{"compound": "an O vacancy in amorphous InGaZnO4 of low density (5.53 g/cm³)", "system": "168-atom sample no. 4, Fermi level at the conduction band minimum, against ½O2", "method": "HISS", "remark": "a learned potential made the glass; not checked against measurements", "ΔE_f of the most stable configuration among the sites, q = 0 [eV]": 2.60}
{"compound": "H at an interstitial site in amorphous In-Ga-Zn oxide (In:Ga:Zn = 5:1:6 at. ratio)", "system": "N = 162 atoms, sample 3, E_F − E_CBM = 0, with respect to ½H2", "method": "HISS", "remark": "a learned potential made the glass; not checked against measurements; includes a lasting rearrangement of the glass", "formation energy at the energetically preferred site for a hydroxyl beside a pair of trapped electrons, net charge -1 [eV]": 0.07}
{"compound": "O vacancy in amorphous In–Ga–Zn–O with a cation ratio In:Ga:Zn of 1:4:1", "system": "N = 174 atoms, sample 5, E_F − E_CBM = 0, with respect to ½O2", "method": "DFT (r2SCAN)", "remark": "a learned potential made the glass; not checked against measurements", "ΔE_f of the most stable configuration among the sites, q = +2 [eV]": 2.42, "ΔE_f of the most stable configuration among the sites, q = 0 [eV]": 2.32}
{"compound": "H interstitial in amorphous Ga-Zn-O (Ga:Zn = 2:1)", "system": "N = 168 atoms, sample 5, E_F − E_CBM = 0, with respect to ½H2", "method": "hybrid DFT (HSE06)", "remark": "a learned potential made the glass; not checked against measurements", "ΔE_f of the most stable configuration among the sites, q = +1 [eV]": -0.14, "formation energy at the energetically preferred site for net charge -1, taking only the hydride form for the -1 state [eV]": -0.68}
{"compound": "H at an interstitial site in amorphous In-Ga-Zn oxide (In:Ga:Zn = 4:2:3 at. ratio)", "system": "N = 168 atoms, sample 3, E_F − E_CBM = 0, with respect to ½H2", "method": "HSE06 (relaxed in HSE06)", "remark": "a learned potential made the glass; not checked against measurements; includes a lasting rearrangement of the glass", "formation energy at the energetically preferred site for a hydroxyl beside a pair of trapped electrons, net charge -1 [eV]": -0.71}
{"compound": "H at an interstitial site in amorphous In-Ga-Zn oxide (In:Ga:Zn = 3:1:1 at. ratio)", "system": "N = 168 atoms, sample 6, E_F − E_CBM = 0, with respect to ½H2", "method": "DFT (r2SCAN)", "remark": "a learned potential made the glass; not checked against measurements; the trap may ionise in a larger cell", "formation energy at the energetically preferred site for a hydroxyl beside a pair of trapped electrons, net charge -1 [eV]": 0.25}
{"compound": "H interstitial in amorphous In-Zn-O (In:Zn = 1:2)", "system": "N = 156 atoms, sample 1, E_F − E_CBM = 0, with respect to ½H2", "method": "DFT (r2SCAN)", "remark": "a learned potential made the glass; not checked against measurements; the trap may ionise in a larger cell; includes a lasting rearrangement of the glass", "formation energy at the energetically preferred site for a hydroxyl beside a pair of trapped electrons, net charge -1 [eV]": 0.89}
{"compound": "an O vacancy in amorphous Ga-Zn oxide (Ga:Zn = 1:5)", "system": "mean over samples, Fermi level at the conduction band minimum, against ½O2", "method": "HISS", "remark": "a learned potential made the glass; not checked against measurements", "ΔE_f of the most stable configuration among the sites, q = +2 [eV]": 3.80, "ΔE_f of the most stable configuration among the sites, q = 0 [eV]": 3.05}
{"compound": "interstitial H in amorphous In-Ga-Zn oxide (In:Ga:Zn = 2:1:2)", "system": "161-atom sample no. 7, Fermi level at the conduction band minimum, against ½H2", "method": "DD-PBE0", "remark": "a learned potential made the glass; not checked against measurements; includes a lasting rearrangement of the glass", "formation energy at the energetically preferred site for a hydroxyl beside a pair of trapped electrons, net charge -1 [eV]": -0.57}
{"compound": "V_O in a-Ga2O3", "system": "N = 180 atoms, sample 4, E_F − E_CBM = 0, with respect to ½O2", "method": "hybrid DFT (HSE06)", "remark": "a learned potential made the glass; not checked against measurements", "ΔE_f of the most stable configuration among the sites, q = 0 [eV]": 2.87}
{"compound": "H at an interstitial site in amorphous In-Ga-Zn oxide (In:Ga:Zn = 1:3:6 at. ratio)", "system": "N = 154 atoms, sample 8, E_F − E_CBM = 0, with respect to ½H2", "method": "hybrid DFT (HSE06)", "remark": "a learned potential made the glass; not checked against measurements; includes a lasting rearrangement of the glass", "formation energy at the energetically preferred site for a hydroxyl beside a pair of trapped electrons, net charge -1 [eV]": 0.22}
{"compound": "V_O defect in amorphous In-Ga oxide, In/Ga = 1/1", "system": "N = 180 atoms, sample 3, E_F − E_CBM = 0, with respect to ½O2", "method": "hybrid DFT (HSE06)", "remark": "a learned potential made the glass; not checked against measurements", "ΔE_f of the most stable configuration among the sites, q = 0 [eV]": 2.49}
{"compound": "an O vacancy in amorphous In-Ga-Zn oxide (In:Ga:Zn = 1:1:2)", "system": "162-atom sample no. 1, Fermi level at the conduction band minimum, against ½O2", "method": "hybrid DFT (HSE06)", "remark": "a learned potential made the glass; not checked against measurements", "ΔE_f of the most stable configuration among the sites, q = 0 [eV]": 2.14}
{"compound": "V_O defect in amorphous In-Zn oxide, In/Zn = 1/5", "system": "N = 150 atoms, sample 1, E_F − E_CBM = 0, with respect to ½O2", "method": "hybrid DFT (HSE06)", "remark": "a learned potential made the glass; not checked against measurements", "ΔE_f of the most stable configuration among the sites, q = 0 [eV]": 2.16}
{"compound": "V_O defect in amorphous In-Ga oxide, In/Ga = 1/5", "system": "N = 180 atoms, sample 4, E_F − E_CBM = 0, with respect to ½O2", "method": "HISS", "remark": "a learned potential made the glass; not checked against measurements; corrected for the glass's own relaxation", "ΔE_f of the most stable configuration among the sites, q = +2 [eV]": 3.86}
{"compound": "an O vacancy in amorphous In-Ga-Zn oxide (In:Ga:Zn = 2:1:1)", "system": "171-atom sample no. 7, Fermi level at the conduction band minimum, against ½O2", "method": "HISS", "remark": "a learned potential made the glass; not checked against measurements", "ΔE_f of the most stable configuration among the sites, q = +2 [eV]": 2.47, "ΔE_f of the most stable configuration among the sites, q = 0 [eV]": 2.65}
{"compound": "O vacancy in amorphous In–Ga–Zn–O with a cation ratio In:Ga:Zn of 3:1:2", "system": "N = 168 atoms, sample 3, E_F − E_CBM = 0, with respect to ½O2", "method": "HSE06 (relaxed in HSE06)", "remark": "a learned potential made the glass; not checked against measurements", "ΔE_f of the most stable configuration among the sites, q = +2 [eV]": 1.87, "ΔE_f of the most stable configuration among the sites, q = 0 [eV]": 2.43}
{"compound": "H at an interstitial site in amorphous In-Ga-Zn oxide (In:Ga:Zn = 1:3:2 at. ratio)", "system": "N = 168 atoms, sample 6, E_F − E_CBM = 0, with respect to ½H2", "method": "DFT (r2SCAN)", "remark": "a learned potential made the glass; not checked against measurements", "ΔE_f of the most stable configuration among the sites, q = +1 [eV]": -0.76, "formation energy at the energetically preferred site for net charge -1, taking only the hydride form for the -1 state [eV]": 0.52, "formation energy at the energetically preferred site for a hydroxyl beside a pair of trapped electrons, net charge -1 [eV]": 0.35}
{"compound": "interstitial H in amorphous In-Zn oxide (In:Zn = 5:1)", "system": "174-atom sample no. 5, Fermi level at the conduction band minimum, against ½H2", "method": "HISS", "remark": "a learned potential made the glass; not checked against measurements; includes a lasting rearrangement of the glass", "formation energy at the energetically preferred site for a hydroxyl beside a pair of trapped electrons, net charge -1 [eV]": -0.46}
{"compound": "an O vacancy in amorphous In-Ga-Zn oxide (In:Ga:Zn = 5:1:3)", "system": "168-atom sample no. 6, Fermi level at the conduction band minimum, against ½O2", "method": "HISS", "remark": "a learned potential made the glass; not checked against measurements", "ΔE_f of the most stable configuration among the sites, q = +2 [eV]": 2.08, "ΔE_f of the most stable configuration among the sites, q = 0 [eV]": 2.85}
{"compound": "V_O defect in amorphous In-Ga oxide, In/Ga = 1/2", "system": "N = 180 atoms, sample 3, E_F − E_CBM = 0, with respect to ½O2", "method": "DD-PBE0", "remark": "a learned potential made the glass; not checked against measurements", "ΔE_f of the most stable configuration among the sites, q = +2 [eV]": 3.43, "ΔE_f of the most stable configuration among the sites, q = 0 [eV]": 2.89}
{"compound": "interstitial H in amorphous In-Ga-Zn oxide (In:Ga:Zn = 2:3:1)", "system": "mean over samples, Fermi level at the conduction band minimum, against ½H2", "method": "hybrid DFT (HSE06)", "remark": "a learned potential made the glass; not checked against measurements", "ΔE_f of the most stable configuration among the sites, q = +1 [eV]": -1.03, "formation energy at the energetically preferred site for net charge -1, taking only the hydride form for the -1 state [eV]": 0.57}
{"compound": "V_O defect in amorphous Ga-Zn oxide, Ga/Zn = 1/1", "system": "N = 162 atoms, sample 1, E_F − E_CBM = 0, with respect to ½O2", "method": "HSE06 (relaxed in HSE06)", "remark": "a learned potential made the glass; not checked against measurements", "ΔE_f of the most stable configuration among the sites, q = +2 [eV]": 3.01, "ΔE_f of the most stable configuration among the sites, q = 0 [eV]": 2.91}
{"compound": "H interstitial in amorphous In-Zn-O (In:Zn = 1:1)", "system": "N = 162 atoms, sample 2, E_F − E_CBM = 0, with respect to ½H2", "method": "HSE06 (relaxed in HSE06)", "remark": "a learned potential made the glass; not checked against measurements; the trap may ionise in a larger cell; includes a lasting rearrangement of the glass", "formation energy at the energetically preferred site for a hydroxyl beside a pair of trapped electrons, net charge -1 [eV]": -0.03}
{"compound": "H interstitial in amorphous In-Zn-O (In:Zn = 2:1)", "system": "N = 168 atoms, sample 2, E_F − E_CBM = 0, with respect to ½H2", "method": "DFT (r2SCAN)", "remark": "a learned potential made the glass; not checked against measurements", "ΔE_f of the most stable configuration among the sites, q = +1 [eV]": -1.73, "formation energy at the energetically preferred site for net charge -1, taking only the hydride form for the -1 state [eV]": 1.08}
{"compound": "interstitial H in amorphous In-Ga oxide (In:Ga = 2:1)", "system": "180-atom sample no. 4, Fermi level at the conduction band minimum, against ½H2", "method": "DD-PBE0", "remark": "a learned potential made the glass; not checked against measurements; includes a lasting rearrangement of the glass", "formation energy at the energetically preferred site for a hydroxyl beside a pair of trapped electrons, net charge -1 [eV]": -0.11}
{"compound": "O vacancy in amorphous In–Ga–Zn–O with a cation ratio In:Ga:Zn of 4:1:1", "system": "N = 174 atoms, sample 4, E_F − E_CBM = 0, with respect to ½O2", "method": "DFT (r2SCAN)", "remark": "a learned potential made the glass; not checked against measurements; corrected for the glass's own relaxation", "ΔE_f of the most stable configuration among the sites, q = +2 [eV]": 1.10}
{"compound": "V_O defect in amorphous Ga-Zn oxide, Ga/Zn = 5/1", "system": "N = 174 atoms, sample 1, E_F − E_CBM = 0, with respect to ½O2", "method": "HISS", "remark": "a learned potential made the glass; not checked against measurements; corrected for the glass's own relaxation", "ΔE_f of the most stable configuration among the sites, q = +2 [eV]": 4.13}
{"compound": "hydrogen interstitial in a-In2O3", "system": "N = 180 atoms, sample 6, E_F − E_CBM = 0, with respect to ½H2", "method": "HISS", "remark": "a learned potential made the glass; not checked against measurements", "ΔE_f of the most stable configuration among the sites, q = +1 [eV]": -1.19, "formation energy at the energetically preferred site for net charge -1, taking only the hydride form for the -1 state [eV]": 0.47}
{"compound": "V_O defect in amorphous Ga-Zn oxide, Ga/Zn = 1/2", "system": "N = 156 atoms, sample 1, E_F − E_CBM = 0, with respect to ½O2", "method": "hybrid DFT (HSE06)", "remark": "a learned potential made the glass; not checked against measurements", "ΔE_f of the most stable configuration among the sites, q = +2 [eV]": 2.97, "ΔE_f of the most stable configuration among the sites, q = 0 [eV]": 2.74}
{"compound": "H at an interstitial site in amorphous In-Ga-Zn oxide (In:Ga:Zn = 10:1:1 at. ratio)", "system": "N = 177 atoms, sample 2, E_F − E_CBM = 0, with respect to ½H2", "method": "HISS", "remark": "a learned potential made the glass; not checked against measurements", "ΔE_f of the most stable configuration among the sites, q = +1 [eV]": -1.66, "formation energy at the energetically preferred site for net charge -1, taking only the hydride form for the -1 state [eV]": 0.13}
{"compound": "interstitial H in amorphous In-Ga oxide (In:Ga = 3:1)", "system": "180-atom sample no. 5, Fermi level at the conduction band minimum, against ½H2", "method": "DFT (r2SCAN)", "remark": "a learned potential made the glass; not checked against measurements; the trap may ionise in a larger cell", "formation energy at the energetically preferred site for a hydroxyl beside a pair of trapped electrons, net charge -1 [eV]": 0.43}